When bulk tetragonal (P42/nmc) Hf0.5Zr0.5O2 is calculated with one-shot HSE06 on r²SCAN+rVV10 orbitals and geometries (remark: not checked against measurements), the energy relative to the bulk monoclinic (P21/c) phase is 125.9 meV per cation.

When bulk polar orthorhombic (Pmn21) HfO2 is calculated with one-shot HSE06 on r²SCAN+rVV10 orbitals and geometries (remark: not checked against measurements), the energy relative to the bulk monoclinic (P21/c) phase is 136.2 meV per cation.